DFT results

[DFT-r2SCAN] CuTaF6 in I4/m: basal-plane hole effective mass = 5.7 m_0, c-axis hole effective mass = 9.2 m_0